## V solute at the Σ5(210)[001] STGB in fcc Cu, one impurity atom per 0.86 nm²
r²SCAN results
remark: this method missed its lab check
min E$_{seg}$ vs. substitutional solute in bulk Cu (E$_{seg}$ < 0: segregation favored): -0.29 eV